Computed values

a Ga vacancy near the interface of SiO2 on the polar faces of Al0.25Ga0.75N, 1.2 Å into the Al0.25Ga0.75N from interface 2, the N face, (000-1), of Al0.25Ga0.75N against SiO2, at a site bonded to 4 N / HSE06 (remark: one site in one model; the defect moves or rebonds away from this site; not converged with the cell's size; an unsure charge correction; this method missed its lab check) / U_eff (q = -2) 0.39 eV
extra hydrogen atom in an interstitial position near the SiO2/SiC(11-20) boundary (4H polytype), depth 6.8 Å in 4H-SiC (interface 1), coordination 1C+1Si for q = +1, 4Si for q = -1 / TASK (remark: one site in one model; its depth differs with its charge; the same calculation in HSE06 missed its lab check) / U_eff (q = 0) -1.49 eV
V_Ga near the interface of pseudomorphic Al0.25Ga0.75N on GaN(0001), GaN (000-1) N-face against Al0.25Ga0.75N, interface 2, 4.2 Å into GaN, site bonded to 4 N / TASK (remark: one site in one model; the defect moves or rebonds away from this site; includes a wider rearrangement of the stack; the same calculation in HSE06 missed its lab check) / U_eff (q = +3) 1.24 eV
O interstitial near the amorphous HfO2/amorphous Al2O3 interface, located 3.2 Å from interface 2 within a-HfO2, at q = +2 bonded to 1 Al + 1 Hf + 1 O, at q = -2 bonded to 1 Al + 2 Hf / TASK (remark: one site in one model; its depth differs with its charge; the same calculation in HSE06 missed its lab check) / U_eff (q = -1) -0.55 eV
oxygen interstitial (O_i) in the vicinity of the bixbyite In2O3(001)–amorphous Al2O3 interface, 2.7 Å into the amorphous Al2O3 from interface 2, bonded to 1 Al + 1 In + 1 O at charge +2, bonded to 3 Al at charge -2 / HISS (remark: one site in one model; not converged with the cell's size; its depth differs with its charge; the same calculation in HSE06 missed its lab check) / U_eff (q = +1) -0.47 eV
interstitial hydrogen near the interface between GeO2 and Ge(001), d = 0.3 Å from interface 2 into a-GeO2, bonding: 1 O (q = +1), 1 O (q = -1) / HSE06 (remark: one site in one model; includes a wider rearrangement of the stack; the H stays a proton, with its electrons on the stack's own atoms; this method missed its lab check) / U_eff (q = 0) -0.41 eV
interstitial H near the interface of SiO2 on the polar faces of GaN, 1.6 Å into the amorphous SiO2 from interface 1, the Ga face, (0001), of GaN against SiO2, bonded to 1 O at charge +1, bonded to 1 Ga at charge -1 / TASK (remark: one site in one model; the H stays a proton, with its electrons on the stack's own atoms; the same calculation in HSE06 missed its lab check) / U_eff (q = 0) -1.32 eV
Zn_Si point defect close to the interface of amorphous SiO2 on amorphous InGaZnO4, site in the amorphous SiO2 film, 5.7 Å off interface 2, CN = 4 (O) / HSE06 (remark: one site in one model; includes a wider rearrangement of the stack; involves a charge at which the stack's own anions bond to each other; this method missed its lab check) / U_eff (q = -1) -0.05 eV
N vacancy near the Si3N4/polar-GaN interfaces, depth 6.0 Å in GaN, interface 2 = N-polar (000-1) GaN meeting Si3N4, 4 Ga nearest neighbours / HISS (remark: one site in one model; the same calculation in HSE06 missed its lab check) / U_eff (q = +2) -0.04 eV / U_eff (q = +1) 2.64 eV / U_eff (q = 0) 0.09 eV
O vacancy near the interface of a HfO2 and SiO2 bilayer on Si(001), HfO2 outermost, amorphous SiO2 at its second interface with HfO2 (interface 3), 0.4 Å into the SiO2, site with 2 bonds to Hf and 1 to Si / HISS (remark: one site in one model; not converged with the cell's size; the same calculation in HSE06 missed its lab check) / U_eff (q = +1) -2.41 eV
single arsenic vacancy near the interface of fully strained In0.5Al0.5As on (001)-oriented In0.5Ga0.5As, In0.5Ga0.5As side of interface 1, d = 6.6 Å, NN = 2 Ga + 2 In / HSE06 (remark: one site in one model; not converged with the cell's size; this method missed its lab check) / U_eff (q = 0) -0.09 eV / U_eff (q = -1) 0.48 eV
N_O point defect close to the interface of amorphous Al2O3 on amorphous InGa3Zn2O8, site in the amorphous Al2O3 film, 5.2 Å off interface 1, CN = 4 (Al) / r2SCAN (remark: one site in one model; includes a wider rearrangement of the stack; not converged with the cell's size; the same calculation in HSE06 missed its lab check) / U_eff (q = +4) 0.18 eV / U_eff (q = +3) 0.33 eV / U_eff (q = +2) 0.07 eV / U_eff (q = +1) -0.01 eV
an In vacancy near the interface of pseudomorphic In0.5Ga0.5As on InP(001), 6.7 Å into the InP from interface 1, at a site bonded to 4 P / TASK (remark: one site in one model; the defect moves or rebonds away from this site; not converged with the cell's size; the same calculation in HSE06 missed its lab check) / U_eff (q = 0) 0.07 eV / U_eff (q = -1) -0.83 eV / U_eff (q = -2) 0.47 eV
near-interface O interstitial in the o-Hf0.5Zr0.5O2(100)/a-SiO2 stack, 3.0 Å into the orthorhombic Hf0.5Zr0.5O2 from interface 2, bonded to 1 Hf + 2 Zr at charge +1, bonded to 1 Hf + 2 Zr at charge -2 / HISS (remark: one site in one model; the defect moves or rebonds away from this site; its depth differs with its charge; the same calculation in HSE06 missed its lab check) / U_eff (q = -1) -1.43 eV
interface-adjacent H interstitial in the HfO2/GaN(0001) heterostructure, 4.6 Å inside the amorphous HfO2 from interface 2, where it meets the N face (000-1) of GaN, charge +1 geometry bonded to 1 O, charge -1 geometry bonded to 3 Hf / HSE06 (remark: one site in one model; the H stays a proton, with its electrons on the stack's own atoms; this method missed its lab check) / U_eff (q = 0) -2.42 eV
interstitial hydrogen near the interface between Si3N4 and Si(111), d = 0.6 Å from interface 1 into a-Si3N4, bonding: 1 N (q = +1), 1 Si (q = -1) / HSE06 (remark: one site in one model; its rebonding leaves an atom further out short of a bond; its depth differs with its charge; this method missed its lab check) / U_eff (q = 0) -3.18 eV